Calculated properties

Within r²SCAN, Mn-substituted polar orthorhombic Hf₀.₅Zr₀.₅O₂ with Mn on 3.12% of cation sites and 1.56% of the O sites vacant to compensate it (zero stress, one Zr₁₆Hf₁₅MnO₆₃ special quasirandom structure (SQS)) (remark: not checked against measurements) is found to have a lattice constant a of 5.261 Å, a unit-cell parameter b of 5.050 Å and a c lattice parameter of 5.091 Å.
Ba-substituted polar orthorhombic ZrO₂ with Ba on 3.12% of cation sites and 1.56% of the O sites vacant to compensate it ((001) film, in-plane biaxial strain 0%, a single quasi-random Zr₃₁BaO₆₃ configuration) was studied in r²SCAN (remark: not checked against measurements), where its lattice constant a equals 5.308 Å, its unit-cell parameter b equals 5.074 Å and its c lattice parameter equals 5.125 Å.
tetragonal CuAl₂ (No. 140) was studied in r²SCAN, where its a equals 6.001 Å and its unit-cell parameter c equals 4.801 Å. In experiments on it, a = 6.07, c = 4.89 Å (khatyrkite, X-ray diffraction).
Within r2SCAN+rVV10, zincblende Al₀.₇₅Sc₀.₂₅N with 12.5% Zr and 4.17% charge-compensating vacancies on the cation sublattice (zero stress, one Al₂₈Sc₁₂Zr₆N₄₈ special quasirandom structure (SQS)) (remark: not checked against measurements) is found to have a lattice constant a of 4.584 Å.
bulk hcp Re (at zero stress) was studied in r2SCAN+rVV10 (remark: not checked against measurements), where its lattice constant a equals 2.756 Å and its lattice constant c equals 4.456 Å.
Within r²SCAN, rock salt GaN with Zn on 12.5% of the cation sites and Si on 12.5% of the cation sites (stress-free, one quasi-random Ga36Zn6Si6N48 cell) (remark: not checked against measurements) is found to have a lattice constant a of 4.202 Å.
Within r2SCAN+rVV10, layered hexagonal AlN doped with 8.33 cat% La, held flat (in-plane lattice fixed to that of wurtzite (0001) at +2% biaxial strain, one Al₄₄La₄N₄₈ special quasirandom structure) (remark: not checked against measurements) is found to have a lattice constant a of 3.243 Å and a c lattice parameter of 4.560 Å.
layered hexagonal GaN doped with 16.7 cat% La, held flat (in-plane lattice fixed to that of wurtzite (0001) at -2% biaxial strain, one Ga₄₀La₈N₄₈ special quasirandom structure) was studied in r²SCAN (remark: not checked against measurements), where its lattice constant a equals 3.255 Å and its c lattice parameter equals 6.183 Å.
the rutile polymorph of TiO₂ (epitaxial (001) film, 50% of the misfit to RhO₂ accommodated elastically, space group P42/mnm, undistorted rutile axes with a ≤ b) was studied in DFT-LDA (remark: not checked against measurements), where its a equals 4.490 Å, its b lattice parameter equals 4.490 Å, its unit cell parameter c equals 2.947 Å and its cell volume per formula unit equals 29.70 Å^3.
tetragonal Pd₅CdP (No. 123) was studied in r²SCAN, where its a equals 3.937 Å and its unit-cell parameter c equals 6.993 Å.
Within r²SCAN, β-LiPb (remark: the lattice has imaginary phonons at 295 K in one or more functionals) is found to have an a of 3.5421 Å. As measured, it has a = 3.529 Å (β, CsCl type, high-temperature phase).
cubic zinc-blende AlN with 25% of the cations substituted by Ca and 25% by Ti (zero stress, one Al₂₄Ca₁₂Ti₁₂N₄₈ special quasirandom structure (SQS)) was studied in r²SCAN (remark: not checked against measurements), where its lattice constant a equals 4.640 Å.